Calculated properties

DD-PBE0 run on Cl on O's site in amorphous In-Ga oxide (In:Ga = 3:1), at an O site originally bonded to In at 2.15 Å, In at 2.16 Å, In at 2.17 Å, In at 2.21 Å (remark: a learned potential made the glass; not checked against measurements; one site in one model; includes a lasting rearrangement of the glass) finished: reaction energy ΔE for V_O (charge 0) + ½Cl2 → filled site (charge +1) with EF at the conduction band minimum (negative if favourable) = -1.85 eV, reaction energy ΔE for V_O (charge +2) + ½Cl2 → filled site (charge +1) with EF at the conduction band minimum (negative if favourable) = -2.45 eV
HISS run on one F atom replacing one O atom in amorphous In-Zn oxide (In:Zn atomic ratio 1:2), at an O site originally bonded to Zn at 1.93 Å, Zn at 2.07 Å, Zn at 2.07 Å, Zn at 2.15 Å, Zn at 2.16 Å (remark: a learned potential made the glass; not checked against measurements; one site in one model) finished: reaction energy ΔE for V_O (charge +2) + ½F2 → filled site (charge +1) with EF at the conduction band minimum (negative if favourable) = -3.71 eV
r2SCAN run on one Cl atom replacing one O atom in amorphous In-Zn oxide (In:Zn atomic ratio 2:1), O site, first shell in the undefected cell: 2 Zn at 1.96, 2.04 Å + 2 In at 2.13, 2.20 Å (remark: a learned potential made the glass; not checked against measurements; one site in one model) finished: reaction energy ΔE for V_O (charge +2) + ½Cl2 → filled site (charge +1) with EF at the conduction band minimum (negative if favourable) = -1.37 eV
HISS run on F_O in amorphous In-Ga-Zn-O (In:Ga:Zn = 2:3:1), local environment of the original O: Ga–O 1.88 and 2.02 Å, Zn–O 2.12 Å, In–O 2.22 Å (remark: a learned potential made the glass; not checked against measurements; one site in one model; includes a lasting rearrangement of the glass) finished: reaction energy ΔE for V_O (charge 0) + ½F2 → filled site (charge +1) with EF at the conduction band minimum (negative if favourable) = -5.20 eV, reaction energy ΔE for V_O (charge +2) + ½F2 → filled site (charge +1) with EF at the conduction band minimum (negative if favourable) = -5.22 eV
r2SCAN run on one Cl atom replacing one O atom in amorphous Ga-Zn oxide (Ga:Zn atomic ratio 2:1), on a threefold-coordinated O site with Ga (1.83, 1.84 Å) and Zn (2.02 Å) neighbors in the pristine host (remark: a learned potential made the glass; not checked against measurements; one site in one model; includes a lasting rearrangement of the glass) finished: reaction energy ΔE for V_O (charge 0) + ½Cl2 → filled site (charge +1) with EF at the conduction band minimum (negative if favourable) = -2.17 eV, reaction energy ΔE for V_O (charge +2) + ½Cl2 → filled site (charge +1) with EF at the conduction band minimum (negative if favourable) = -3.05 eV
HSE06 run on one Cl atom replacing one O atom in amorphous Ga-Zn oxide (Ga:Zn atomic ratio 5:1), averaged across sites (remark: a learned potential made the glass; not checked against measurements; the sites that gave a value needn't be typical) finished: reaction energy ΔE for V_O (charge +2) + ½Cl2 → filled site (charge +1) with EF at the conduction band minimum (negative if favourable) = -1.66 eV
HSE06 run on F_O in amorphous In-Ga-Zn-O (In:Ga:Zn = 1:4:1), site: O, original first shell: 3 Ga at 1.82/2.03/2.18 Å + 1 In at 2.34 Å (remark: a learned potential made the glass; not checked against measurements; one site in one model) finished: reaction energy ΔE for V_O (charge 0) + ½F2 → filled site (charge +1) with EF at the conduction band minimum (negative if favourable) = -4.10 eV, reaction energy ΔE for V_O (charge +2) + ½F2 → filled site (charge +1) with EF at the conduction band minimum (negative if favourable) = -4.72 eV
DD-PBE0 run on one F atom replacing one O atom in amorphous Ga-Zn oxide (Ga:Zn atomic ratio 1:5), on a threefold-coordinated O site with Ga (1.80, 1.82 Å) and Zn (1.96 Å) neighbors in the pristine host (remark: a learned potential made the glass; not checked against measurements; one site in one model; includes a lasting rearrangement of the glass) finished: reaction energy ΔE for V_O (charge 0) + ½F2 → filled site (charge +1) with EF at the conduction band minimum (negative if favourable) = -3.99 eV, reaction energy ΔE for V_O (charge +2) + ½F2 → filled site (charge +1) with EF at the conduction band minimum (negative if favourable) = -6.56 eV
HSE06 (relaxed in HSE06) run on Cl_O in amorphous In-Ga-Zn-O (In:Ga:Zn = 4:1:1), O site, originally CN = 4 with r(O–In) = 2.12, 2.15, 2.17, 2.20 Å (remark: a learned potential made the glass; not checked against measurements; one site in one model; includes a lasting rearrangement of the glass) finished: reaction energy ΔE for V_O (charge 0) + ½Cl2 → filled site (charge +1) with EF at the conduction band minimum (negative if favourable) = -1.91 eV, reaction energy ΔE for V_O (charge +2) + ½Cl2 → filled site (charge +1) with EF at the conduction band minimum (negative if favourable) = -0.80 eV
DD-PBE0 run on F_O in amorphous In-Ga-Zn-O (In:Ga:Zn = 1:3:2), on a threefold-coordinated O site with Ga (1.82, 1.88 Å) and Zn (1.94 Å) neighbors in the pristine host (remark: a learned potential made the glass; not checked against measurements; one site in one model) finished: reaction energy ΔE for V_O (charge 0) + ½F2 → filled site (charge +1) with EF at the conduction band minimum (negative if favourable) = -3.44 eV